According to r²SCAN+rVV10, a neutral As antisite on the W site (As_W) in tungsten diarsenide (WAs2) [C2/m] (36 atoms/cell) has a density of electronic states g(E) within roughly 0.4 eV on either side of the Fermi level of 0.350 states/eV per atom. According to PBEsol, Si substituting for B in In4GaBAs6 [P1] (1 in 4) (remark: doubtful) has an energy of substitution of -1.4 eV. At the LDA level, intermetallic Fe3Ni4(010) surface [Immm] (8.8 Å thick film) shows a density of electronic states g(E) within roughly 0.2 eV on either side of the Fermi level of 1.111 states/eV per atom, a spin polarization near EF of -66.15 % and a highest spin moment of any atom of 2.896 μ_B. According to TM, rhodium tin antimonide (Rh6SnSb) [Fm-3m] has a density of electronic states g(E) within roughly 0.4 eV on either side of the Fermi level of 0.949 states/eV per atom. According to r2SCAN, a neutral Ga vacancy (V_Ga) in Al3As2GaN2 [Pm] (32-atom simulation cell, with respect to the elemental phases) has a formation enthalpy of 2.9 eV. According to PBEsol, intermetallic YIr4Ga6(001) surface [I-42m] (13.8 Å thick film) has a workfunction of 4.6 eV. At the r2SCAN level, ordered Ta0.25Nb0.75Ru(110) surface [P4/mmm] (6.4 Å thick film) shows a density of electronic states g(E) within roughly 0.2 eV on either side of the Fermi level of 0.771 states/eV per atom. According to MACE-MPA-0 (machine-learned potential), Br substituting for O (next to 2 Sc and 1 Ta) in wolframite-type ScTaO4 [P2/c] (1 in 16) has an energy of substitution of 5.1 eV. According to PBEsol, Rh2NiPtGe2 [P-4m2] has a density of electronic states g(E) within roughly 0.4 eV on either side of the Fermi level of 0.435 states/eV per atom, a Voigt–Reuss–Hill shear modulus of 60.45 GPa, a Hill-averaged Young's modulus of 164.6 GPa, an excess enthalpy over a mechanical mixture of F-43m RhPtGe and F-43m RhNiGe of 12.02 meV per atom, a Poisson's ratio (Voigt–Reuss–Hill average) of 0.362 and a longitudinal wave velocity of the polycrystalline aggregate of 4.994 km/s. According to PBEsol, the (100) surface plane of gadolinium copper silicide (GdCu2Si2) [I4/mmm] (4.0 Å thick film) has a γ_surf of 1.7 J m-2. According to HISS, chromium gallium carbide MAX phase [P6_3/mmc] has a density of electronic states g(E) within roughly 0.4 eV on either side of the Fermi level of 0.295 states/eV per atom. At the BEEF-vdW level, Ca substituting for Y in Y2ScIn3Se6 [C2/m] (1 in 6) (remark: doubtful: it includes the strain energy of another functional's geometry) shows an energy of substitution of 0.8 eV. At the PBEsol level, gold bismuth telluride (AuBi2Te) [R-3m] (remark: doubtful: it relaxed to a cell whose proportions differ from the given one's by over 8%) shows a formation energy from the elements of -0.1 eV per atom. According to HSE06, the (101) surface of Ti4CoBi2 [I4/mcm] (6.5 Å film) has a density of electronic states g(E) within roughly 0.2 eV on either side of the Fermi level of 0.576 states/eV per atom. At the PBEsol level, a neutral Ga vacancy (V_Ga) in intermetallic Mg3Pd2AuGa3 [P-62m] (27-atom simulation cell, with respect to the elemental phases) (remark: doubtful) shows a formation enthalpy of 1.3 eV. At the r2SCAN level, intermetallic Mg2Pd3Sn3 [P6_3/mcm] shows a calculated energy band gap of 0.0 eV. At the HSEsol level, a Ta-on-Nb substitution (Ta_Nb) in yttrium niobium nitride (YNbN2) [P6_3/mmc] (site fraction 1/8) (remark: doubtful: the average over energy may be far from the value at the Fermi level itself, and can even change the other way) shows a density of electronic states g(E) within roughly 0.4 eV on either side of the Fermi level of 0.011 states/eV per atom. According to LDA, intermetallic ZrCd(101) surface [P4/nmm] (8.7 Å thick film) (remark: doubtful: it includes the strain energy of another functional's geometry) has a γ_surf of 1.6 J m-2. At the r2SCAN level, a neutral P vacancy (V_P) in BPSe4 [I-4] (30 atoms/cell) shows an average outward displacement of the defect's nearest neighbors of -0.447 angstrom and a maximum displacement of a host atom from its unrelaxed position of 0.832 angstrom. At the vdW-DF-cx level, the neutral Mg self-interstitial (Mg_i) in intermetallic Mg7Al [I4/mmm] (supercell of 40 atoms, under aluminum-rich conditions) (remark: doubtful: it includes the strain energy of another functional's geometry) shows a formation enthalpy of 1.7 eV. According to HSE06, intermetallic AgCuGa4(101) surface [P4/mmm] (6.8 Å thick film) has a density of electronic states g(E) within roughly 0.2 eV on either side of the Fermi level of 0.368 states/eV per atom. At the SCAN level, Pt4Cu2InGa [I4/mmm] (remark: doubtful: it includes the strain energy of another functional's geometry) shows an excess enthalpy over a mechanical mixture of P4/mmm Pt2CuGa and P4/mmm Pt2CuIn of 25.67 meV per atom. At the r²SCAN+SOC level, a neutral Te vacancy (V_Te) (site 1 of 2) in Ge2PSc6Te3 [C2/m] (36 atoms/cell) shows a density of electronic states g(E) within roughly 0.4 eV on either side of the Fermi level of 0.352 states/eV per atom. At the r2SCAN level, GaIn3PSb3 [R3m] shows a volume of 31 A^3/atom.